First-principles data

| crystal | space group | case | functional | remark | result |
|---|---|---|---|---|---|
| baddeleyite-type HfO2 | - | substitutional molybdenum impurity at the hafnium site (MoHf) | r2SCAN with HSE06 band edges | - | E_ZPL (electron capture, initial charge +1) 3.03 eV; Franck–Condon shift for electron capture at charge +1 0.97 eV; average phonon energy for electron capture in charge state +1 78 meV; lower bound on the Huang–Rhys factor S for electron capture in charge state +1 12.4; classical CC-diagram barrier to nonradiative electron trapping by a defect of charge +1 1.10 eV; 300 K emission peak width (FWHM) for capture of a CBM electron by the +1 charge state 0.68 eV |
| rhombohedral BaTiO3 | - | substitutional boron impurity at the oxygen site (BO) | hybrid DFT (HSE06) | an unsure finite-size correction | ZPL (h⁺ capture at q = +4) 3.14 eV; E_rel (h⁺ capture at q = +4) 0.92 eV; mean phonon energy ħω for hole capture at q = +4 80 meV; lower limit on the Huang–Rhys factor for hole capture by a center of charge +4 11.4; classical activation energy for non-radiative capture of a hole by the defect with charge +4 1.35 eV; luminescence band maximum for radiative capture of a hole by the defect with charge +4 2.22 eV |
| zinc-blende GeSi | - | tungsten at an interstitial site (W_i) | hybrid DFT (HSE06) | a lower state may be missing; this method missed its lab check on levels | E_ZPL (electron capture, initial charge +1) 0.78 eV; Franck–Condon shift for electron capture at charge +1 0.10 eV; average phonon energy for electron capture in charge state +1 31 meV; lower bound on the Huang–Rhys factor S for electron capture in charge state +1 3.2; classical CC-diagram barrier to nonradiative electron trapping by a defect of charge +1 1.20 eV; peak emission energy Eem for electron capture at charge +1 (if radiative) 0.68 eV |
| zinc-blende GaAs | - | substitutional bismuth impurity at the gallium site (BiGa) | hybrid DFT (HSE06) | - | ZPL (h⁺ capture at q = 0) 0.81 eV |
| zinc-blende GaP | F-43m | interstitial As | r2SCAN with HSE06 band edges | a lower state may be missing | ZPL (h⁺ capture at q = -1) 1.35 eV; E_rel (h⁺ capture at q = -1) 0.26 eV; mean phonon energy ħω for hole capture at q = -1 27 meV; lower limit on the Huang–Rhys factor for hole capture by a center of charge -1 9.9; classical activation energy for non-radiative capture of a hole by the defect with charge -1 1.12 eV; emission bandwidth at room temperature for hole capture by a center of charge -1 0.29 eV |
| 2H-MoS2 | P63/mmc | cobalt at an interstitial site (Co_i) | DD-RSH-CAM | a lower state may be missing; this method missed its lab check on levels | E_ZPL (electron capture, initial charge +2) 0.81 eV; Franck–Condon shift for electron capture at charge +2 0.07 eV; peak emission energy Eem for electron capture at charge +2 (if radiative) 0.74 eV; 300 K emission peak width (FWHM) for capture of a CBM electron by the +2 charge state 0.14 eV |
| beta-Ga2O3 | C2/m | interstitial Cr | r2SCAN with HSE06 band edges | a lower state may be missing; an unsure finite-size correction | E_ZPL (electron capture, initial charge +4) 2.98 eV; Franck–Condon shift for electron capture at charge +4 0.93 eV; average phonon energy for electron capture in charge state +4 79 meV; classical CC-diagram barrier to nonradiative electron trapping by a defect of charge +4 1.13 eV; 300 K emission peak width (FWHM) for capture of a CBM electron by the +4 charge state 0.67 eV |
| 4H-SiC | - | substitutional gadolinium impurity at the silicon site (GdSi), on the 2a site with 4 C neighbours at a mean 1.88 Å | hybrid DFT (HSE06) | not checked against measurements | E_ZPL (electron capture, initial charge 0) 2.34 eV; Franck–Condon shift for electron capture at charge 0 0.51 eV; average phonon energy for electron capture in charge state 0 77 meV; lower bound on the Huang–Rhys factor S for electron capture in charge state 0 6.6; classical CC-diagram barrier to nonradiative electron trapping by a defect of charge 0 1.64 eV; peak emission energy Eem for electron capture at charge 0 (if radiative) 1.83 eV |